Computed values

reduced-density amorphous InGaZnO4 (ρ = 5.24 g cm⁻³), O atom (neighbours Ga at 1.78 Å (which has 4 O), Ga at 1.89 Å (4 O), Zn at 1.93 Å (4 O); 3.51 Å from the defect) at an O vacancy holding one H (charge -1; as H on metal; the missing O was bonded to 2 In and 1 Zn; nearest metals In at 1.6 Å, In at 1.8 Å, Zn at 2.2 Å, Zn at 2.6 Å and In at 3.4 Å)
functional: r2SCAN
remark: such values missed their lab check; a learned potential made the glass; metals trap two of the electrons, and in HSE06 such forms are almost never as stable as charge +1
oxygen-17 quadrupolar coupling C_Q: 5.18 MHz
asymmetry parameter η of the electric field gradient tensor: 0.46

amorphous In-Ga-Zn-O (In:Ga:Zn = 2:1:1), O atom (bonded to 1 In, 1 Ga and 1 Zn at 1.83 to 2.08 Å) (the higher in coupling of 2 such), defect-free, melt-quenched sample 5
functional: LAK on r²SCAN geometries
remark: such values missed their lab check; a learned potential made the glass
oxygen-17 quadrupolar coupling C_Q: 4.94 MHz

amorphous In-Ga-Zn-O (In:Ga:Zn = 1:1:2), O atom (bonded to 1 In, 1 Ga and 2 Zn at 1.96 to 2.28 Å), defect-free, melt-quenched sample 6
functional: r²SCAN with semicore states
remark: such values missed their lab check; a learned potential made the glass
oxygen-17 quadrupolar coupling C_Q: -2.68 MHz

amorphous In-Ga-Zn-O (In:Ga:Zn = 4:2:3), O atom (bonded to 2 In and 1 Ga at 1.83 to 2.14 Å), defect-free, melt-quenched sample 2
functional: HSE06 on r²SCAN geometries
remark: such values missed their lab check; a learned potential made the glass
oxygen-17 quadrupolar coupling C_Q: 6.52 MHz

amorphous oxide of In and Zn in the atomic ratio 1:5, O atom (bonded to 1 In and 3 Zn; 3.55 Å from the defect) at an O vacancy (charge 0; the missing O was bonded to 3 In and 2 Zn; nearest metals In at 1.5 Å, Zn at 2.2 Å, Zn at 2.3 Å, In at 2.6 Å and In at 2.6 Å)
functional: LAK on r²SCAN geometries
remark: such values missed their lab check; a learned potential made the glass
oxygen-17 quadrupolar coupling C_Q: 1.74 MHz